Simulation summary

We ran DD-PBE0 on HSE06 geometries on a C<sub>Al</sub>-Y<sub>Al</sub> pair in alpha-Al<sub>2</sub>O<sub>3</sub> (charge +2, spin 1/2, about C1 symmetry, nucleus: Al with 6 O at 1.82 to 2.00 Å, 1.82 Å from the atom with the most spin) and found that its ²⁷Al quadrupolar coupling constant is -4.13 MHz and its integrated spin magnetization in the atom's Voronoi volume is -0.009 electrons.

When the reaction Cu(hfac)(cod)* → Cu(hfac)* + cod* on Al/Cu-terminated θ-CuAl2(101) (cod: 1,5-cyclooctadiene, hfac: hexafluoroacetylacetonate) is calculated with optB88-vdW//rev-vdW-DF2 (remark: the same calculation in rev-vdW-DF2 missed its lab check; it probably has a faster way to split), the reaction barrier measured from the adsorbed reactant is 0.38 eV and the energy of the activated complex relative to the reactant in the gas phase is -2.30 eV.

When a vacancy of La in rhombohedral LaAlO3 (R-3c) (net spin 1 μB at charge -2 and 0 μB at charge -3) is calculated with DD-r2SCAN (remark: from an extrapolated curve; such values missed their lab check), the reorganization energy in charge state -2, from the optimized geometry of charge state -3 is 1.11 eV and the mean number of phonons emitted (Huang–Rhys factor) on relaxing in charge state -2 from the charge -3 geometry is 39.

When an ordered monolayer of the phosphonic acid C6H2F5O3P (R-PO(OH)2 → RPO3H* + ½ H2, R = pentafluorophenyl) on Mo(110) (clean surface) (4.09 molecules/nm², 2 per cell) is calculated with BEEF-vdW on rev-vdW-DF2 geometries (remark: not checked against measurements), the grafting energy per molecule from the vapour onto the ungrafted surface (favourable when negative) is -2.73 eV and the work function Φ of the uncoated substrate is 4.79 eV.

When (111) cleavage through a layer of substitutional Ti on Rh sites in Rh (Fm-3m, #225) (4.0 Ti atoms/nm² (1 per 4 primitive surface cells), charge-neutral supercell, cleaved between atomic layers 2.19 Å apart) is calculated with PBEsol on rescaled r2SCAN geometries (remark: not checked against measurements; may be of another magnetic state), the Griffith work of fracture after relaxation (both fracture surfaces together) is 5.08 J m-2.

We ran r2SCAN ΔSCF on r2SCAN+rVV10 geometries on a surface O atom (bonded to Ta, and to Ta of the adsorbate; 1.3 Å below the adsorbate-free surface's top heavy atom) beside the adsorbed product of the step O-H* + Ta(NtBu)(NEt2)3 → O-Ta(NtBu)(NEt2)2* + HNEt2 on amorphous Ta<sub>2</sub>O<sub>5</sub> with 4.7 OH groups/nm² (0.79 nm⁻² coverage) (remark: its lab check passed, but had no case like this; one small patch, and a learned potential made the glass; the surface is metastable, as it has a lower form; the product may have lower forms) and found that its BE(O 1s) relative to E<sub>vac</sub> of the surface prior to adsorption (single-line experimental calibration) is 534.27 eV, its E<sub>B</sub>(O 1s) − E<sub>B</sub>(substrate O 1s) is -0.96 eV, its O 1s BE shift from the substrate line (initial-state part only) is -0.87 eV and its final-state component of the O 1s CLS (referenced to the substrate line) is -0.09 eV.

When Ba on Nb's site in ferroelectric LiNbO3 (R3c) is calculated with HSE06 hybrid DFT, the d<sub>NN</sub>(Ba–O) at q = -3 is 2.35 Å and the Ba off-site displacement, q = -3 is 0.32 Å.

When the breaking of the germanium–germanium bond in Ge(OH)<sub>3</sub>-GeH<sub>3</sub> (a molecular model of germanium) by the HF<sub>2</sub>⁻ anion with the NH<sub>4</sub>⁺ cation in water (3 additional explicit water molecules, 1 M preassociated etchant, associative pathway) is calculated with ωB97M-V/SMD//B3LYP-D4 (remark: this method missed its lab check; ωB97M-V's barriers for Ge and SiGe are far above those from measured etch rates), the electronic part (gas phase) of the Gibbs activation barrier at 25 °C is 73.1 kJ/mol, the implicit-solvent correction to the activation free energy at 25 °C is 25.1 kJ/mol, the ZPE contribution to ΔG‡ at 25 °C is -4.3 kJ/mol, the thermal contribution to the activation enthalpy (excluding zero-point energy) at 25 °C is -2.0 kJ/mol and the −TΔ‡S (25 °C) is 56.3 kJ/mol.

When a Ga atom (bonded to 4 O; 2.81 Å from the defect) at an O vacancy (charge 0; the missing O was bonded to 2 Ga and 1 Zn; nearest metals Ga at 1.4 Å, Ga at 1.6 Å, Zn at 2.3 Å, Ga at 2.8 Å and Ga at 3.2 Å) in amorphous oxide of Ga and Zn in the atomic ratio 5:1 is calculated with r2SCAN meta-GGA (remark: not checked against measurements; a learned potential made the glass; with the core hole its sign may differ), the initial-state ΔBE(Ga 1s) vs. the Ga mean in the defect-free film is -0.02 eV and the Ga 1s BE shift (initial state only, same atom, defective minus pristine) is 0.11 eV.

When a Sn<sub>Ga</sub>-Zn<sub>Ga</sub> pair in wurtzite GaN (minimum-energy configuration at every charge state) is calculated with DD-r2SCAN (remark: not checked against measurements), the relaxation volume in charge state 0 is 7.9 Å3, the formation energy sensitivity to equibiaxial tensile strain in the (001) plane for the defect with charge 0, ∂E<sub>form</sub>/∂ε is -162 meV/%, the dE_f/dε for uniaxial stress ∥ [100] (ε > 0 in tension, q = 0, min. over orientations) is -56 meV/% and the maximum ∂E<sub>form</sub>/∂ε over orientations, uniaxial tension along [100] with lateral relaxation, charge state 0 is -54 meV/%.

When a Ga<sub>As</sub>-Te<sub>As</sub> pair in zinc-blende GaAs (F-43m, #216) (charge 0, spin 1/2, about Cs symmetry, nucleus: Te with 4 Ga at 2.67 to 2.77 Å, part of the defect, 3.94 Å from the atom with the most spin) is calculated with PBEsol on HSE06 geometries (remark: the isotropic part lacks core polarization; in a test radical the isotropic part was over 25% off the all-electron value), the isotropic hyperfine constant a<sub>iso</sub> of tellurium-125 is -142 MHz and the anisotropic ¹²⁵Te hyperfine constant b (A∥ = a + 2b) is -57.2 MHz.

When a Ga atom (neighbours O at 1.84, 1.84 and 1.86 Å; H at 1.67 Å; nearest metal Ga at 3.01 Å; 1.67 Å from the defect) at interstitial H (charge -1; as H on metal; nearest metals Ga at 1.7 Å, Zn at 1.7 Å, Ga at 2.5 Å, In at 3.5 Å and In at 3.6 Å) in amorphous In-Ga-Zn-O (In:Ga:Zn = 2:3:1) is calculated with HSE06 ΔSCF on r2SCAN geometries (remark: not checked against measurements; a learned potential made the glass; usually not the lowest form at this charge; includes a lasting rearrangement of the glass; without the cell's charged background, about 0.2 eV higher per unit of positive charge), the Ga 2p BE shift vs. mean Ga BE of the defect-free film is 0.12 eV.